Computed values

Formula & Symmetry & System & Method & Remark & Result \\
\hline
reaction Ru(tmm)(CO)3* → Ru(tmm)(CO)2* + CO* on Al-terminated RuAl(100) precovered with 3.1 CH3CH(CH2)CH3 per nm² & - & 1.61 nm² cell, tmm: trimethylenemethane & harmonic transition-state theory on optB88-vdW//rev-vdW-DF2 & the same calculation in rev-vdW-DF2 missed its lab check on clean surfaces' barriers; may be too fast, as any rise to the separated fragments isn't counted & log10 of the forward rate constant in s⁻¹ at 200 °C 5.0; log10 of the forward rate constant in s⁻¹ at 300 °C 6.1; log10 of the forward rate constant in s⁻¹ at 400 °C 6.9 \\
HfSiO4 & I41/amd & N migration by the interstitial mechanism, path: the lowest for long-range travel, charge +3 & DFT-PBEsol & not checked against measurements & lowest principal value of the elastic dipole difference, saddle point minus orientation-averaged ground state (positive = expansive) -2.3 eV; second-largest eigenvalue of the migration dipole tensor P$_{sad}$ − ⟨P$_{gs}$⟩, ground state averaged over its orientations, positive sign for dilation 3.7 eV; largest principal value of the saddle-point elastic dipole tensor relative to the orientationally averaged ground-state dipole tensor (positive for lattice expansion) 7.4 eV \\
rock-salt ZnO with 4.17% La substitution and 2.08% compensating cation vacancies (both per cation site) & - & fully relaxed, single Zn$_{45}$La$_{2}$O$_{48}$ SQS & HSE06 on r2SCAN+rVV10 geometries & the same calculation in r2SCAN+rVV10 missed its lab check & relative energy with respect to the wurtzite phase 247.2 meV per formula unit \\
HCOOH* → HCOO* + H* on Ru(10$\bar{1}$5) at a p-cymene precoverage of 0.6 nm⁻² & - & 1.69 nm² cell, cymene: p-cymene & rev-vdW-DF2 & the search may have missed a lower arrangement of the layer & r(O···H) of the scissile bond in the transition structure 1.31 Å; magnitude of the TS imaginary frequency with the slab atoms held fixed 1332 cm-1; net Bader charge of the adsorbate at the transition state -0.62 e; ZPVE correction to the forward barrier height -0.19 eV \\